DFT results

Task: estimate the DFT (LDA) result for the (010) surface of Ge₂Sb₂Se₅ (Cm) (8.4 Å thin film).
Answer: electron affinity 4.73 eV

Q: What does PBE0@PBE give for a free-standing 2D crystal of ordered InSe₀.₅S₀.₅ (Cm) (1-layer) (remark: doubtful)?
A: The electron affinity is 3.82 eV.

Q: What does r²SCAN+rVV10 give for a free-standing 2D crystal of BiSnSbTe₄ (R-3m) (1-layer) (remark: doubtful)?
A: The electron affinity is 4.18 eV.

Task: estimate the PBE+D3 result for the (110) surface of chalcopyrite SnMgAs₂ (6.5 Å thin film).
Answer: electron affinity 4.57 eV

Task: estimate the DFT (LDA) result for a (010)-oriented film of ZrSiN₂F₂ (thickness t ≈ 7 Å (ordered-cell indices), Cl substitution at the outermost F sites).
Answer: electron affinity 3.25 eV

Task: estimate the PBE+D3(BJ) result for a free-standing 2D crystal of Sb₄Ga₂Se₆Te₃ (Cm) (N = 2 layers) (remark: doubtful).
Answer: electron affinity 4.12 eV

Task: estimate the PBE+rVV10L result for the (001) surface of Zr₂MgO₅ (Cmcm) (10.4 Å thin film).
Answer: electron affinity 1.68 eV

Q: What does DFT (LDA) give for the (110) surface of MgO (Fm-3m) (9.0 Å film)?
A: The electron affinity is 2.50 eV.
When MgO (Fm-3m) is measured, the electron affinity is 1 eV.